Simulation summary

transition-state theory on rev-vdW-DF2//r2SCAN+rVV10 predicts that the reaction O-H* + Hf(MeCp)2Me2 → O-Hf(MeCp)2Me* + CH4 (Hf(MeCp)2Me2 = dimethylbis(methylcyclopentadienyl)hafnium) at a full inhibitor layer of (dimethylamino)trimethylsilane (bound by SiMe3(NMe2) + H* → SiC3H9* + C2H7N; 2.5 per nm²), less one molecule per cell, on amorphous HfO2 with 6.7 OH/nm² (1.19 nm² cell, gas at 10 Pa) (remark: not checked against measurements; one patch of a glass that a learned potential made; other bonds change too; with estimated vibrations) has a log10 of the net rate per site in s⁻¹, ignoring competing reactions (150 °C) of -10.4, a log10 of the net rate per site in s⁻¹, ignoring competing reactions (250 °C) of -9.0 and a log10 of the net rate per site in s⁻¹, ignoring competing reactions (350 °C) of -8.0. ωB97X-D3(BJ) gives gaseous CrOF (name: fluorooxochromium) a harmonic wavenumber (mode 1 of 3 in ascending order) of 172 cm-1, a harmonic wavenumber (mode 2 of 3 in ascending order) of 677 cm-1 and a harmonic wavenumber (mode 3 of 3 in ascending order) of 1029 cm-1. r²SCAN predicts that cubic cobalt disilicide (CoSi2) (Fm-3m, cubic) (fluorite-type structure, in tension along [100], other stresses relaxed) (remark: run without spin, though a magnetic state lies lower at the highest stress; past the first instability in r2SCAN) has a strain energy (at 60% tensile strain) of 1076.1 meV/atom, a strain energy (at 62.5% tensile strain) of 1142.7 meV/atom and a strain energy (at 65% tensile strain) of 1208.5 meV/atom. r2SCAN+rVV10 predicts that Si(110), with one H on each top Si atom, after replacing 4.8 H per nm² by Br (1.25 nm² cell) (remark: from a provisional projection) has a mean Br-Si ICOHP (added Br bonded to 1 Si) of -6.10 eV and a mean Br-Si bond order ICOBI (added Br bonded to 1 Si) of 0.90. r²SCAN predicts that the β-Ga2O3 (100) twin boundary (remark: from thin grains and few k-points, so it can be tenths of an eV off) has a highest occupied level relative to the bulk valence band maximum of -0.02 eV and a lowest empty level relative to the bulk conduction band minimum of 0.01 eV. rev-vdW-DF2 predicts that gaseous FeC8H28N2Si4, the monomer of Fe2(C4H14NSi2)4 (C4H14NSi2 has SMILES C[SiH](C)[N-][SiH](C)C) (from the crystal with space group P-1, 1 formula unit per primitive cell) (remark: the crystal's bond lengths may be wrong, to judge by measurements) has a dipole moment of 1.11 D. RPBE//rev-vdW-DF2 gives the reaction Al(CH3CH(CH2)CH3)I2* → AlI2* + CH3CH(CH2)CH3* on Al/Sc-terminated Al3Sc(111) (remark: this method puts whole depositions too far uphill) a reaction energy (each species adsorbed separately) of 0.56 eV. transition-state theory with Eckart tunneling on r2SCAN-D4//ωB97X-D3(BJ) gives the gas-phase ligand exchange Pt(CH3)2(cod) + SiH2Cl2 → Pt(CH3)(cod)Cl + SiH2ClCH3 (cod: 1,5-cyclooctadiene) (remark: not checked against measurements; part of the path wasn't followed, so the barrier may be higher) a log10 of the rate constant in cm³ molecule⁻¹ s⁻¹ (100 °C, high-pressure limit) of -33.3, a log10 of the rate constant in cm³ molecule⁻¹ s⁻¹ (200 °C, high-pressure limit) of -29.7, a log10 of the rate constant in cm³ molecule⁻¹ s⁻¹ (300 °C, high-pressure limit) of -27.3 and a log10 of the rate constant in cm³ molecule⁻¹ s⁻¹ (400 °C, high-pressure limit) of -25.6. rev-vdW-DF2//r2SCAN+rVV10 predicts that AlMe2(OiPr) adsorbed on bare α-Al2O3(0001) (coverage 0.73 per nm², reacted: split into AlC4H10O (on Al and O) and CH3 (on Al), 1 Al-C bond opened) (remark: not checked against measurements; counts from the monomer, though the vapour can be largely dimers; other products may be lower) has a reactive adsorption energy from the gas (negative if exothermic) of -4.66 eV. PBEsol + transition-state theory with r2SCAN vibrations predicts that the point defect Al_{i} in orthorhombic Ni5Al3 (Cmmm, orthorhombic) (with the a axis shorter than b) (remark: the same calculation in r2SCAN missed its lab check on diffusion in compounds; its lowest form is Al on Ni's site plus Ni interstitial; a lower path may exist) has a log10 of the defect's own diffusion coefficient in cm²/s at 300 °C (along a) of -9.0. HSE gives the point defect Al_{Si} in orthorhombic disilicon dinitride oxide (Si2N2O) (Cmc21, orthorhombic) (charge +1, spin 1, about C1 symmetry, nucleus: Si with 1 O at 1.60 Å and 3 N at 1.70 to 1.77 Å, 1.77 Å from the atom with the most spin) (remark: the isotropic part lacks core polarization) an isotropic ²⁹Si hyperfine coupling a of 13.4 MHz and an axial ²⁹Si hyperfine coupling b (A∥ = a + 2b) of 0.27 MHz. RPBE ΔSCF on r2SCAN+rVV10 geometries predicts that a surface Ru atom (bonded to H and 9 Ru; level with the adsorbate-free surface's top heavy atom) beside reacted SiMe3(OEt) (split into C4H11OSi (on Ru) and CH3 (on Ru)) on bare Ru(0001) slab (coverage 0.99 per nm²) (remark: its lab check passed, but had no case like this; other products may be lower) has a core-level Ru 3d5/2 binding energy (from the Fermi level, calibrated to one measured line) of 279.69 eV and a core-level Ru 3d5/2 binding-energy shift (relative to the substrate's own line) of -0.30 eV. transition-state theory on rev-vdW-DF2//r2SCAN+rVV10 gives the reaction O-H* + Mo(PhEt)2 → O-Mo(PhEt)(PhEt·H)* (Mo(PhEt)2 = bis(ethylbenzene)molybdenum) at a full inhibitor layer of (dimethylamino)trimethylsilane (bound by SiMe3(NMe2) + H* → SiC3H9* + C2H7N; 2.8 per nm²), less one molecule per cell, on amorphous SiO2 with 4.1 OH per nm² (1.45 nm² cell, gas at 10 Pa) (remark: not checked against measurements; a spectator ligand has slipped on or left its metal; from a constrained structure, not a true saddle; one patch of a glass that a learned potential made; the slab has a lower form; with estimated vibrations) a log10 of the net rate per site in s⁻¹, ignoring competing reactions (150 °C) of -23.6, a log10 of the net rate per site in s⁻¹, ignoring competing reactions (250 °C) of -19.5 and a log10 of the net rate per site in s⁻¹, ignoring competing reactions (350 °C) of -17.6. PBEsol on r2SCAN geometries predicts that an Al atom inserted into amorphous HfO2 (charge +1, mean over cells) (remark: not checked against measurements; a learned potential made the glass; charge or spin leaves the guest in some cells; may be too low, as a lower state was found; a lower path may be missing) has a barrier to migrate 10 Å from its lowest site of 3.42 eV. RPBE gives Co/Cu(111) (single adatom, 1.5% biaxial tensile strain) (remark: the same calculation in r2SCAN+rVV10 missed its lab check on metal adatoms) an adsorption energy from the free atom (negative if bound) of -2.384 eV. ωB97M-V/SMD//B3LYP-D4 with 12 explicit outer waters predicts that the aqueous equilibrium [TiO(H2O)5]²⁺ + C4H6O6 ⇌ [TiO(C4H6O6)(H2O)4]²⁺ + H2O (ligand, in any protonation state: L-tartrate) (remark: not checked against measurements, and ωB97M-V/SMD's mean absolute error on binding constants is 1.8 log units) has a log10 of the equilibrium constant at 25 °C of 0.7 and a standard Gibbs energy of reaction at 25 °C of -4.3 kJ/mol. ωB97X-D3(BJ) gives gaseous MoH3⁻ (quintet, anion of: molybdenum trihydride) a shortest Mo-H distance (center to ligand) of 1.783 Å, a longest Mo-H distance (center to ligand) of 1.907 Å, a smallest H-Mo-H angle of 88 degrees and a largest H-Mo-H angle of 136 degrees. PBE0-D3(BJ)//ωB97X-D3(BJ) predicts that the gas-phase dissociative ionization e⁻ + Fe(CO)4(OH2) → Fe(CO)4⁺ + H2O + 2 e⁻ (remark: not checked against measurements; the double hybrid and the other functionals disagree; a ground state's spin is unsure) has a thermochemical threshold energy at 0 K of 7.58 eV. DD-r2SCAN predicts that the point defect Ni_{i} in wurtzite gallium mononitride (P63mc, hexagonal) (net spin 1 μB at charge +1 and 0 μB at charge 0) (remark: such barriers missed their lab check, and real ones can be far lower) has a Marcus capture barrier (electron capture at charge +1) of 0.01 eV and a Marcus capture barrier (hole capture at charge 0) of 0.96 eV. RPBE + a Boltzmann size-effect model gives orthorhombic MgNiGe (Pnma, orthorhombic) (averaged over orientations, single crystal with fully diffuse surfaces) (remark: not checked against measurements; its bulk resistivity comes from a calculation that missed its lab check) a square-wire resistivity at 295 K (5 nm wide) of 55.8 μΩ cm, a square-wire resistivity at 295 K (10 nm wide) of 38.9 μΩ cm, a square-wire resistivity at 295 K (20 nm wide) of 30.2 μΩ cm and a square-wire resistivity at 295 K (50 nm wide) of 25.1 μΩ cm. scalar-relativistic CCSD(T) predicts that an isolated Ne⁰–Si⁰ atom pair (lowest electronic state found, relative to the separate atoms) (remark: not checked against measurements) has an interaction energy (2.4 Å apart) of 0.169 eV, an interaction energy (2.6 Å apart) of 0.072 eV and an interaction energy (2.8 Å apart) of 0.024 eV. HSE06 (partly with r2SCAN force constants) + T-matrix and Boltzmann transport predicts that the point defect As_{In} in wurtzite indium mononitride (charge +2, no free-carrier scattering, 1e20 defects/cm³) (remark: the same calculation in r2SCAN missed its lab check on dopants that give free carriers; the defect's scattering is probably a little low) has a mean phonon-defect scattering rate (0.5 THz) of 0.0087 ns⁻¹, a mean phonon-defect scattering rate (1 THz) of 0.15 ns⁻¹, a mean phonon-defect scattering rate (1.5 THz) of 0.87 ns⁻¹, a mean phonon-defect scattering rate (2 THz) of 3.5 ns⁻¹, a mean phonon-defect scattering rate (3 THz) of 41 ns⁻¹ and a mean phonon-defect scattering rate (4 THz) of 66 ns⁻¹. HSE06 on r2SCAN geometries predicts that a Ga atom (neighbours O at 1.83, 1.88, 1.89 and 2.00 Å; nearest metal Ga at 2.93 Å; 2.23 Å from the defect) at an O vacancy (charge +1; the missing O was bonded to 1 In and 2 Ga; nearest metals Ga at 1.7 Å, Ga at 2.2 Å, In at 2.5 Å, Ga at 3.1 Å and Ga at 3.4 Å) in amorphous 1:4:1 indium-gallium-zinc oxide (remark: not checked against measurements; a learned potential made the glass; this method's Ga and In couplings were 30 to 70% too small in two measured radicals; the isotropic part lacks core polarization; this form is never the stable one in HSE06) has an isotropic ⁶⁹Ga hyperfine coupling of 83.0 MHz, a principal ⁶⁹Ga hyperfine value (smallest in size) of 74.0 MHz, a principal ⁶⁹Ga hyperfine value (middle in size) of 75.0 MHz and a principal ⁶⁹Ga hyperfine value (largest in size) of 101 MHz. transition-state theory on optB88-vdW//r2SCAN+rVV10 predicts that the reaction [C4H10N]* + MoO2Cl2 → Cl* + [C4H10N]MoO2Cl* at a full inhibitor layer of butylamine (bound by BuNH2 → C4H10N* + ½ H2; 5.9 per nm²) on Mo(110) (clean surface) (1.54 nm² cell, gas at 10 Pa) (remark: not checked against measurements; from a constrained structure, not a true saddle; other bonds change too; the adsorbed precursor is ionized, so this holds only at about one per cell; the top may be a constrained point on the way into the layer; with estimated vibrations) has a log10 of the net rate per site in s⁻¹, ignoring competing reactions (250 °C) of -20.4, a log10 of the net rate per site in s⁻¹, ignoring competing reactions (400 °C) of -16.0 and a log10 of the net rate per site in s⁻¹, ignoring competing reactions (550 °C) of -13.1.